| compound | case | theory | remark | result |
|---|---|---|---|---|
| m-HfO2 | W atom occupying a Hf lattice site (W(Hf)), N↑ − N↓ equivalent to 2 μB at q = -2 and 1 μB at q = -3, higher-lying local minimum at q = -2 | hybrid DFT (HSE06) | one charge is never the lowest (negative U); the same atoms are lower as another defect | configuration coordinate displacement ΔQ for the -2/-3 transition 8.88 amu^½ Å; maximum ionic displacement between the -2 and -3 charge states 1.20 Å |
| post-reaction complex for the gas-phase ligand metathesis ScBr3 + AlI3 → ScBr2I + AlBrI2 | S = 0 | ωB97X-D3(BJ) | - | entropy difference ΔS vs. free reactants (298 K, 1 bar) -174.3 J/(mol K); bromine–aluminum interatomic distance for the additional bond joining the reactants 2.41 Å; Mayer bond order for the additional inter-reactant Br-Al bond 0.68; Hirshfeld group charge Q of the atoms originating from the first reactant 0.14 e |